First-principles data

When a (100)-oriented surface of Co$_{2}$LuGe$_{2}$ (I4/mmm, #139) (7.7 Å thick layer) is calculated with HSE06 (remark: doubtful: it includes the strain energy of another functional's geometry), the γ$_{surf}$ is 2.12 J/m2.
We ran r²SCAN+D3(BJ) on a (11-20)-oriented surface of MgBaAsH (P3m1, #156) (9.0 Å thick layer) (remark: doubtful: it includes the strain energy of another functional's geometry) and found that its γ$_{surf}$ is 0.89 J/m2.
When the (001) surface of NaHF2 (Pnnm) (10.3 Å film) is calculated with SevenNet-0 (machine-learned potential), the γ$_{surf}$ is 0.29 J/m2.
When the (110) surface of K2Pt (Fm-3m) (10.6 Å film) is calculated with vdW-DF3-opt1 (remark: doubtful: it includes the strain energy of another functional's geometry), the γ$_{surf}$ is 0.31 J/m2.
We ran r²SCAN+SOC on a (010)-oriented surface of AgAu$_{3}$Sr$_{2}$ (Cm, #8) (9.4 Å thick layer) (remark: doubtful: it includes the strain energy of another functional's geometry) and found that its γ$_{surf}$ is 0.86 J/m2.
We ran r2SCAN on a (110)-oriented surface of GaFe$_{2}$Ti$_{3}$ (P4/mmm, #123) (8.2 Å thick layer) and found that its γ$_{surf}$ is 2.12 J/m2.
We ran PBEsol on a (110)-oriented surface of InPdTiZr (P4mm, #99) (10.6 Å thick layer) and found that its γ$_{surf}$ is 1.53 J/m2.
When a (110)-oriented surface of ordered In$_{0.6}$Ga$_{0.4}$Te (I4/mmm, #139) (9.1 Å thick layer) is calculated with LDA (remark: doubtful: it includes the strain energy of another functional's geometry), the γ$_{surf}$ is 0.38 J/m2.
We ran PBEsol on the (010) surface of CdHgZn3Te5 (Cm) (6.6 Å film) and found that its γ$_{surf}$ is 0.30 J/m2.
We ran PBEsol on the (001) surface of MnCO3 (P2/c) (11.6 Å film) (remark: not the ground state) and found that its γ$_{surf}$ is 0.42 J/m2.
When a (110)-oriented surface of ZnZrHfMg (P4mm, #99) (8.7 Å thick layer) is calculated with r2SCAN, the γ$_{surf}$ is 1.54 J/m2.
We ran PET-OMAD-S (machine-learned potential) on the (10-10) surface of Sc3Ir2In3 (P-62m) (6.4 Å film) and found that its γ$_{surf}$ is 1.68 J/m2.
We ran HSEsol on a (001)-oriented surface of Rh$_{3}$V$_{2}$ (Immm, #71) (6.9 Å thick layer) (remark: doubtful: it includes the strain energy of another functional's geometry) and found that its γ$_{surf}$ is 2.53 J/m2.
When a (110)-oriented surface of Nb$_{3}$Ta$_{2}$Zr (P4/mmm, #123) (4.7 Å thick layer) is calculated with AM05 (remark: doubtful: it includes the strain energy of another functional's geometry), the γ$_{surf}$ is 2.33 J/m2.
We ran r²SCAN+D3(BJ)-ATM on the (11-20) surface of BaMoF6 (R-3m) (11.2 Å film) and found that its γ$_{surf}$ is 0.17 J/m2.
When a (100)-oriented surface of InCuAg$_{2}$S$_{4}$ (I-4, #82) (8.4 Å thick layer) is calculated with PET-OMAD-S (machine-learned potential), the γ$_{surf}$ is 0.39 J/m2.
When a (110)-oriented surface of W$_{3}$Nb (Fm-3m, #225) (4.5 Å thick layer) is calculated with WC (remark: doubtful: it includes the strain energy of another functional's geometry), the γ$_{surf}$ is 3.34 J/m2.
We ran HSE06 on the (100) surface of IrPTe (Pmn21) (9.6 Å film) (remark: doubtful: it includes the strain energy of another functional's geometry) and found that its γ$_{surf}$ is 1.50 J/m2.
When a (110)-oriented surface of AuMg$_{2}$Sr (Cmcm, #63) (4.1 Å thick layer) is calculated with r2SCAN, the γ$_{surf}$ is 0.70 J/m2.
We ran PET-OMAD-S (machine-learned potential) on the (11-20) surface of AuCu2InSn4 (P-3m1) (10.8 Å film) and found that its γ$_{surf}$ is 0.68 J/m2.
When a (010)-oriented surface of SnAu$_{2}$Ba$_{2}$ (Immm, #71) (12.8 Å thick layer) is calculated with PET-OMat-S (machine-learned potential), the γ$_{surf}$ is 0.35 J/m2.
When the (100) surface of AlHfNbO6 (P42nm) (9.3 Å film) is calculated with HISS+SOC (remark: doubtful: it includes the strain energy of another functional's geometry), the γ$_{surf}$ is 1.30 J/m2.
When a (110)-oriented surface of In$_{4}$CuAg$_{2}$ (C2/m, #12) (8.1 Å thick layer) is calculated with HSE06 (remark: doubtful: it includes the strain energy of another functional's geometry), the γ$_{surf}$ is 0.74 J/m2.
When the (0001) surface of Pt3Pd (P63/mmc) (9.3 Å film) is calculated with LDA (remark: doubtful: it includes the strain energy of another functional's geometry), the γ$_{surf}$ is 1.79 J/m2.
When a (010)-oriented surface of Al$_{3}$As$_{2}$Sb (Pmn2$_{1}$, #31) (12.4 Å thick layer) is calculated with PBEsol, the γ$_{surf}$ is 0.64 J/m2.
When a (100)-oriented surface of Pt$_{7}$ZrGe$_{2}$ (I4/mmm, #139) (8.0 Å thick layer) is calculated with mBEEF (remark: doubtful: it includes the strain energy of another functional's geometry), the γ$_{surf}$ is 1.85 J/m2.
When a (001)-oriented surface of Ti$_{2}$As (Pnma, #62) (4.1 Å thick layer) is calculated with r²SCAN+SOC (remark: doubtful: it includes the strain energy of another functional's geometry), the γ$_{surf}$ is 1.91 J/m2.
When a (101)-oriented surface of ordered Mg$_{1.5}$Zn$_{0.5}$Au (P4/mmm, #123) (9.4 Å thick layer) is calculated with SevenNet-0 (machine-learned potential), the γ$_{surf}$ is 0.78 J/m2.
We ran PET-MAD-S 1.6 (machine-learned potential) on a (100)-oriented surface of AlAuTa$_{2}$ (I4/mmm, #139) (5.8 Å thick layer) and found that its γ$_{surf}$ is 2.41 J/m2.
When a (10-10)-oriented surface of SnZn$_{3}$Ca$_{4}$ (R-3m, #166) (4.5 Å thick layer) is calculated with HSE06 (remark: doubtful: it includes the strain energy of another functional's geometry), the γ$_{surf}$ is 0.74 J/m2.
We ran PBEsol on a (110)-oriented surface of PdMoV$_{2}$ (P4/mmm, #123) (10.8 Å thick layer) and found that its γ$_{surf}$ is 2.41 J/m2.
We ran HSE06 on a (110)-oriented surface of Pd$_{2}$B (Pnnm, #58) (13.8 Å thick layer) (remark: doubtful: it includes the strain energy of another functional's geometry) and found that its γ$_{surf}$ is 1.35 J/m2.